First-principles data

SevenNet-0 (machine-learned potential) gives a neutral Nb vacancy (site 3 of 3) in Nb3MoN4 (space group Pmm2) (32-atom cell, from the pure elements) a formation energy of 2.00 eV.